* GaIn₂SbSe₃ [P3m1]: r2SCAN+rVV10 (remark: or more) hole effective mass in the heaviest direction 50 m0
* SrMg5SbAs3 [P3m1]: r2SCAN+rVV10 hole effective mass in the heaviest direction 11.2 m0, energy separation to the next band at the valence band maximum 0.00 eV, minimum energy separation to the next conduction band for states near the CBM 0.26 eV, minimum energy spacing between the highest and second-highest valence bands near the band edge 0.00 eV, limited DOS effective mass of electrons 1.41 m0
* ReLi₃O₅ [P1̄]: r2SCAN meta-GGA hole effective mass in the heaviest direction 40.7 m0, energy separation to the next band at the valence band maximum 0.35 eV, minimum energy separation to the next conduction band for states near the CBM 0.13 eV, minimum energy spacing between the highest and second-highest valence bands near the band edge 0.14 eV, splitting between the spin-up and spin-down conduction band minima 0.00 eV, magnitude of the exchange splitting of the valence band edge 0.00 eV
* Ag2PtBr6 [P-31m]: r2SCAN+rVV10 hole effective mass in the heaviest direction 1.04 m0, energy separation to the next band at the valence band maximum 0.32 eV, minimum energy separation to the next conduction band for states near the CBM 0.00 eV, minimum energy spacing between the highest and second-highest valence bands near the band edge 0.22 eV, heaviest directional mass among electrons and holes 1.41 m0, greater of the density-of-states masses mde and mdh 3.38 m0
* V₂Tl₂Cs₂O₇ [R3̄m]: r2SCAN meta-GGA hole effective mass in the heaviest direction 2.23 m0, energy separation to the next band at the valence band maximum 0.77 eV, minimum energy separation to the next conduction band for states near the CBM 0.00 eV, minimum energy spacing between the highest and second-highest valence bands near the band edge 0.66 eV
* Mn₂KAsSe [I4mm]: r2SCAN+rVV10 hole effective mass in the heaviest direction 33.67 m0, energy separation to the next band at the valence band maximum 0.82 eV, minimum energy separation to the next conduction band for states near the CBM 0.08 eV, minimum energy spacing between the highest and second-highest valence bands near the band edge 0.42 eV
* Sb2Te3 [C2/m]: r2SCAN meta-GGA hole effective mass in the heaviest direction 0.99 m0, energy separation to the next band at the valence band maximum 0.76 eV, minimum energy separation to the next conduction band for states near the CBM 0.54 eV, minimum energy spacing between the highest and second-highest valence bands near the band edge 0.32 eV, electron Fermi surface complexity factor (r2SCAN) 4.2; vs lab value: Sb2Te3 (R-3m): hole mass 0.34 m_e (lower valence band, pocket principal axis m2)
* LuRbO₂ [R3̄m]: r2SCAN meta-GGA hole effective mass in the heaviest direction 10.97 m0, energy separation to the next band at the valence band maximum 0.00 eV, minimum energy separation to the next conduction band for states near the CBM 2.62 eV, minimum energy spacing between the highest and second-highest valence bands near the band edge 0.00 eV
* MnCuKS₂ [I4̄m2]: r2SCAN meta-GGA (remark: or more) hole effective mass in the heaviest direction 50 m0
* Mn₂CaSb₂ [P3̄m1]: r2SCAN meta-GGA hole effective mass in the heaviest direction 1.21 m0, energy separation to the next band at the valence band maximum 0.00 eV, minimum energy separation to the next conduction band for states near the CBM 0.62 eV, minimum energy spacing between the highest and second-highest valence bands near the band edge 0.00 eV
* Cu2SnS2 [P-3m1]: r2SCAN meta-GGA hole effective mass in the heaviest direction 1.021 m0, energy separation to the next band at the valence band maximum 0.74 eV, average effective mass of the heavier carrier 0.58 m0
* ordered ZnHf₀.₅Ti₀.₅N₂ [I4̄]: r2SCAN meta-GGA hole effective mass in the heaviest direction 1.70 m0, energy separation to the next band at the valence band maximum 0.48 eV, minimum energy separation to the next conduction band for states near the CBM 0.83 eV, minimum energy spacing between the highest and second-highest valence bands near the band edge 0.17 eV, average effective mass of the heavier carrier 1.34 m0, ratio of the larger to the smaller of the average electron and hole effective masses 1.76
* Cd₄KSbP₂ [R3̄m]: r2SCAN+rVV10 hole effective mass in the heaviest direction 10.5 m0, energy separation to the next band at the valence band maximum 0.00 eV, minimum energy separation to the next conduction band for states near the CBM 0.35 eV, minimum energy spacing between the highest and second-highest valence bands near the band edge 0.00 eV, average effective mass of the heavier carrier 0.45 m0, electron vs. hole anisotropy contrast 3.1
* Ge₂SiH [P1]: r2SCAN+rVV10 hole effective mass in the heaviest direction 33.37 m0, energy separation to the next band at the valence band maximum 0.00 eV, minimum energy separation to the next conduction band for states near the CBM 0.08 eV, minimum energy spacing between the highest and second-highest valence bands near the band edge 0.00 eV, splitting between the spin-up and spin-down conduction band minima 0.00 eV, magnitude of the exchange splitting of the valence band edge 0.00 eV
* AgMnAs [P4/nmm]: r2SCAN+rVV10 hole effective mass in the heaviest direction 1.29 m0, energy separation to the next band at the valence band maximum 0.00 eV, minimum energy separation to the next conduction band for states near the CBM 1.13 eV, minimum energy spacing between the highest and second-highest valence bands near the band edge 0.00 eV
* Pt₃PdS₄ [Cmmm]: r2SCAN+rVV10 hole effective mass in the heaviest direction 2.63 m0, energy separation to the next band at the valence band maximum 0.05 eV, minimum energy separation to the next conduction band for states near the CBM 1.21 eV, minimum energy spacing between the highest and second-highest valence bands near the band edge 0.01 eV, average effective mass of the heavier carrier 0.91 m0
* CdBaGeS₄ [I4̄]: r2SCAN meta-GGA hole effective mass in the heaviest direction 1.22 m0, energy separation to the next band at the valence band maximum 0.67 eV, minimum direct CB1–CB2 splitting near the CBM 1.57 eV, minimum energy spacing between the highest and second-highest valence bands near the band edge 0.61 eV
* Cu4ZrTe4 [P-43m]: r2SCAN+rVV10 hole effective mass in the heaviest direction 1.21 m0, energy separation to the next band at the valence band maximum 0.09 eV, minimum energy separation to the next conduction band for states near the CBM 0.23 eV, minimum energy spacing between the highest and second-highest valence bands near the band edge 0.00 eV, complexity factor Nv*K* for electrons 5.0
* Ga₂PSe [P3̄m1]: r2SCAN meta-GGA hole effective mass in the heaviest direction 1.50 m0, energy separation to the next band at the valence band maximum 0.59 eV, minimum energy separation to the next conduction band for states near the CBM 0.68 eV, minimum energy spacing between the highest and second-highest valence bands near the band edge 0.49 eV, average in-plane hole effective mass (r2SCAN) 1.50 m0
* alpha-cadmium indium selenide: r2SCAN+rVV10 hole effective mass in the heaviest direction 1.24 m0, energy separation to the next band at the valence band maximum 0.31 eV, minimum energy separation to the next conduction band for states near the CBM 1.34 eV, minimum energy spacing between the highest and second-highest valence bands near the band edge 0.00 eV, average effective mass of the heavier carrier 0.93 m0, electron vs. hole anisotropy contrast 1.6
* ZnBa₂TeO₆ [R3̄m]: r2SCAN meta-GGA hole effective mass in the heaviest direction 3.04 m0, energy separation to the next band at the valence band maximum 0.36 eV, minimum direct CB1–CB2 splitting near the CBM 1.72 eV, minimum energy spacing between the highest and second-highest valence bands near the band edge 0.00 eV, splitting between the spin-up and spin-down conduction band minima 0.00 eV, magnitude of the exchange splitting of the valence band edge 0.00 eV
* In₂BaTe₄ [Cccm]: r2SCAN+rVV10 hole effective mass in the heaviest direction 1.15 m0, energy separation to the next band at the valence band maximum 0.02 eV, minimum energy separation to the next conduction band for states near the CBM 0.92 eV, minimum energy spacing between the highest and second-highest valence bands near the band edge 0.00 eV, splitting between the spin-up and spin-down conduction band minima 0.00 eV, magnitude of the exchange splitting of the valence band edge 0.00 eV
* BiLiO₂ [P2/c]: r2SCAN meta-GGA hole effective mass in the heaviest direction 4.01 m0, energy separation to the next band at the valence band maximum 0.13 eV, minimum energy separation to the next conduction band for states near the CBM 0.01 eV, minimum energy spacing between the highest and second-highest valence bands near the band edge 0.00 eV, splitting between the spin-up and spin-down conduction band minima 0.00 eV, magnitude of the exchange splitting of the valence band edge 0.00 eV
* PbCs₂GeBr₆ [Fm3̄m]: r2SCAN+rVV10 hole effective mass in the heaviest direction 0.12 m0, energy separation to the next band at the valence band maximum 2.11 eV, minimum energy separation to the next conduction band for states near the CBM 0.00 eV, minimum energy spacing between the highest and second-highest valence bands near the band edge 2.02 eV